DFT results

hexagonal diamond Si, +0.5% biaxial strain in the (10-10) plane / DFT-LDA / energy relative to the unstrained cell 0.674 meV/atom / mean in-plane stress, positive in tension 1.101 GPa